| Crystal | Functional | Result |
|---|---|---|
| P63/mmc InSe(0001) on P63/mmc MoTe2(0001), fit 2 | r2SCAN+rVV10 with HSE06 band edges | valence band offset ΔEv (positive if lower in MoTe₂) -0.471 eV; conduction band offset ΔEc (positive if lower in MoTe₂) -0.558 eV |
| P21/c CaTiSiO5(100) on F-43m InP(111)B | r2SCAN+rVV10 with HSE06 band edges | valence band offset ΔEv (positive if lower in InP) -3.86 eV; conduction band offset ΔEc (positive if lower in InP) -0.502 eV |